{"formula": "phenakite-type MoLi2O4", "xc": "LDA", "longitudinal sound velocity [km/s]": 4.61, "transverse acoustic velocity [km/s]": 2.19, "TD [K]": 309}
{"formula": "C15 HfV2", "sg": "Fd-3m", "xc": "LAK", "longitudinal sound velocity [km/s]": 4.71, "transverse acoustic velocity [km/s]": 2.44, "TD [K]": 312, "lab value": "Debye temperature = 190 K (calorimetric, low-temperature specific heat)"}